Computed values

[MACE-MPA-0 (machine-learned potential)] ordered Cs2PdTe1.5Se0.5 (Pm): Voigt–Reuss–Hill shear modulus = 5.73 GPa, Hill Young's modulus EH = 15.64 GPa, maximum zone-centre vibrational frequency of the computational cell = 177.8 cm^-1, ν (Hill average) = 0.365, longitudinal wave velocity of the polycrystalline aggregate = 2.264 km s⁻¹, shear sound speed (polycrystalline) = 1.045 km s⁻¹
[PET-OMat-S (machine-learned potential)] Fe2Pt4Ni3 (C2/m): Voigt–Reuss–Hill shear modulus = 101.9 GPa, Hill Young's modulus EH = 262.0 GPa, ν (Hill average) = 0.286, longitudinal wave velocity of the polycrystalline aggregate = 4.720 km s⁻¹, shear sound speed (polycrystalline) = 2.585 km s⁻¹, Debye temperature from elastic constants = 365.6 K
[DFT-HSE06] Hf2FePtSb2 (I-42d): Voigt–Reuss–Hill shear modulus = 80.75 GPa, Hill Young's modulus EH = 207.1 GPa, elastic constant C11 = 267.6 GPa, elastic constant C12 = 107.7 GPa, elastic constant C13 = 100.4 GPa, elastic constant C33 = 273.7 GPa
[PET-OMat-S (machine-learned potential)] Sc3NiZn2 (Cmmm): Voigt–Reuss–Hill shear modulus = 40.72 GPa, Hill Young's modulus EH = 104.5 GPa, ν (Hill average) = 0.283, longitudinal wave velocity of the polycrystalline aggregate = 5.159 km s⁻¹, shear sound speed (polycrystalline) = 2.836 km s⁻¹, Debye temperature from elastic constants = 360.9 K
[PET-MAD-S 1.6 (machine-learned potential)] Y2Ag2Mg3 (C2/m): Voigt–Reuss–Hill shear modulus = 20.03 GPa, Hill Young's modulus EH = 53.28 GPa, maximum zone-centre vibrational frequency of the computational cell = 254.2 cm^-1, ν (Hill average) = 0.330, longitudinal wave velocity of the polycrystalline aggregate = 4.093 km s⁻¹, shear sound speed (polycrystalline) = 2.061 km s⁻¹
[PET-OMat-S (machine-learned potential)] Ba2SbSnP (P21/m) (remark: doubtful: it relaxed to a cell whose proportions differ from the given one's by over 8%): Voigt–Reuss–Hill shear modulus = 7.85 GPa, Hill Young's modulus EH = 21.31 GPa, ν (Hill average) = 0.357, longitudinal wave velocity of the polycrystalline aggregate = 2.747 km s⁻¹, shear sound speed (polycrystalline) = 1.295 km s⁻¹, Debye temperature from elastic constants = 128.2 K
[PET-OMAD-S+D3(BJ) (machine-learned potential)] BaScTe3 (C2/m): Voigt–Reuss–Hill shear modulus = 15.80 GPa, Hill Young's modulus EH = 41.05 GPa, ν (Hill average) = 0.299, longitudinal wave velocity of the polycrystalline aggregate = 3.134 km s⁻¹, shear sound speed (polycrystalline) = 1.678 km s⁻¹, Debye temperature from elastic constants = 173.2 K
[EAM (force field)] FeCuPd8Pt (Cm): Voigt–Reuss–Hill shear modulus = 55.46 GPa, Hill Young's modulus EH = 151.3 GPa, maximum zone-centre vibrational frequency of the computational cell = 215.8 cm^-1, formation energy referenced to the C2/m phases of Fe2Pd8Pt and Cu2Pd8Pt = -0.079 meV atom⁻¹, ν (Hill average) = 0.364, longitudinal wave velocity of the polycrystalline aggregate = 4.583 km s⁻¹
[MACE-MPA-0 (machine-learned potential)] Co3GaAl2 (P4/mmm): Voigt–Reuss–Hill shear modulus = 103.1 GPa, Hill Young's modulus EH = 261.1 GPa, elastic constant C11 = 285.3 GPa, elastic constant C12 = 137.2 GPa, elastic constant C13 = 136.6 GPa, elastic constant C33 = 282.9 GPa
[DFT-PBEsol] iron germanide (Pm-3m): Voigt–Reuss–Hill shear modulus = 59.50 GPa, Hill Young's modulus EH = 163.2 GPa, elastic constant C11 = 373.9 GPa, elastic constant C12 = 131.2 GPa, elastic constant C44 = 35.29 GPa, ν (Hill average) = 0.372
[SevenNet-0 (machine-learned potential)] AgNi2GaF8 (Cmmm): Voigt–Reuss–Hill shear modulus = 25.53 GPa, Hill Young's modulus EH = 70.01 GPa, ν (Hill average) = 0.371, longitudinal wave velocity of the polycrystalline aggregate = 5.048 km s⁻¹, shear sound speed (polycrystalline) = 2.285 km s⁻¹, Debye temperature from elastic constants = 329.2 K
[PET-OMAD-S (machine-learned potential)] CdSnBi2 (I-42d): Voigt–Reuss–Hill shear modulus = 11.11 GPa, Hill Young's modulus EH = 30.19 GPa, elastic constant C11 = 44.27 GPa, elastic constant C12 = 31.77 GPa, elastic constant C13 = 30.96 GPa, elastic constant C33 = 45.24 GPa
[DFT-r2SCAN] BaMgO2 (P3121): Voigt–Reuss–Hill shear modulus = 42.73 GPa, Hill Young's modulus EH = 110.0 GPa, elastic constant C11 = 143.8 GPa, elastic constant C12 = 64.00 GPa, elastic constant C13 = 55.57 GPa, elastic constant C33 = 140.2 GPa
[SevenNet-l3i5 (machine-learned potential)] Fe8Al3 (R-3m): Voigt–Reuss–Hill shear modulus = 50.65 GPa, Hill Young's modulus EH = 136.3 GPa, elastic constant C11 = 260.4 GPa, elastic constant C12 = 100.9 GPa, elastic constant C13 = 77.89 GPa, elastic constant C33 = 289.5 GPa
[PET-OMAD-S (machine-learned potential)] Sc2Pd3Au4 (C2/m): Voigt–Reuss–Hill shear modulus = 56.15 GPa, Hill Young's modulus EH = 150.2 GPa, ν (Hill average) = 0.337, longitudinal wave velocity of the polycrystalline aggregate = 4.117 km s⁻¹, shear sound speed (polycrystalline) = 2.041 km s⁻¹, Debye temperature from elastic constants = 268.5 K
[MACE-MPA-0 (machine-learned potential)] Ti2CoNiPt4Al4 (Cm): Voigt–Reuss–Hill shear modulus = 62.48 GPa, Hill Young's modulus EH = 167.5 GPa, maximum zone-centre vibrational frequency of the computational cell = 354.5 cm^-1, formation energy referenced to the Amm2 phases of TiCoPt2Al2 and TiNiPt2Al2 = -1.200 meV atom⁻¹, ν (Hill average) = 0.341, longitudinal wave velocity of the polycrystalline aggregate = 4.929 km s⁻¹
[PET-OMat-S (machine-learned potential)] MgAg2GeSe4 (I-4): Voigt–Reuss–Hill shear modulus = 14.62 GPa, Hill Young's modulus EH = 39.59 GPa, elastic constant C11 = 58.84 GPa, elastic constant C12 = 40.92 GPa, elastic constant C13 = 38.50 GPa, elastic constant C33 = 55.16 GPa
[MACE-MPA-0 (machine-learned potential)] Zr3Ni4Si3Ge (Imm2): Voigt–Reuss–Hill shear modulus = 102.7 GPa, Hill Young's modulus EH = 254.9 GPa, maximum zone-centre vibrational frequency of the computational cell = 382.8 cm^-1, formation energy referenced to the Immm phases of Zr3Ni4Ge4 and Zr3Ni4Si4 = -5.024 meV atom⁻¹, ν (Hill average) = 0.241, longitudinal wave velocity of the polycrystalline aggregate = 6.621 km s⁻¹
[PET-OMat-S (machine-learned potential)] CaY2Ag6 (P6/mmm): Voigt–Reuss–Hill shear modulus = 16.94 GPa, Hill Young's modulus EH = 46.18 GPa, elastic constant C11 = 101.2 GPa, elastic constant C12 = 74.29 GPa, elastic constant C13 = 30.41 GPa, elastic constant C33 = 66.34 GPa
[PET-OMat-S (machine-learned potential)] AgAl3AsPTe2 (I212121): Voigt–Reuss–Hill shear modulus = 14.22 GPa, Hill Young's modulus EH = 39.25 GPa, maximum zone-centre vibrational frequency of the computational cell = 392.8 cm^-1, formation energy referenced to the P-4m2 phases of AgAl3As2Te2 and AgAl3P2Te2 = 0.338 meV atom⁻¹, ν (Hill average) = 0.380, longitudinal wave velocity of the polycrystalline aggregate = 4.126 km s⁻¹
[DFT-HSE06] BaSrLa2CoTe2O12 (R3): Voigt–Reuss–Hill shear modulus = 53.05 GPa, Hill Young's modulus EH = 136.8 GPa, largest single-site spin moment (m_max) = 2.707 μ_B, formation energy referenced to the R-3 phases of Ba2La2CoTe2O12 and Sr2La2CoTe2O12 = 2.536 meV atom⁻¹, ν (Hill average) = 0.289, longitudinal wave velocity of the polycrystalline aggregate = 5.228 km s⁻¹
[MACE-MPA-0 (machine-learned potential)] BaO (F-43m): Voigt–Reuss–Hill shear modulus = 10.35 GPa, Hill Young's modulus EH = 29.06 GPa, elastic constant C11 = 56.48 GPa, elastic constant C12 = 47.62 GPa, elastic constant C44 = 18.05 GPa, ν (Hill average) = 0.404 [experiment: BaO (rock salt, Fm-3m): shear modulus = 36.7 GPa (280 K, adiabatic, Hill average of single-crystal constants, ultrasonic pulse), Poisson's ratio = 0.282 (280 K, adiabatic, Hill average of single-crystal constants, ultrasonic pulse)]
[DFT-r2SCAN] Na2AgCl3 (C2/m): Voigt–Reuss–Hill shear modulus = 14.41 GPa, Hill Young's modulus EH = 37.93 GPa, ν (Hill average) = 0.316, longitudinal wave velocity of the polycrystalline aggregate = 4.023 km s⁻¹, shear sound speed (polycrystalline) = 2.086 km s⁻¹, Debye temperature from elastic constants = 249.0 K
[PET-OMat-S+D3(BJ) (machine-learned potential)] In3Ga5Se4S4 (Pm): Voigt–Reuss–Hill shear modulus = 18.21 GPa, Hill Young's modulus EH = 45.60 GPa, ν (Hill average) = 0.252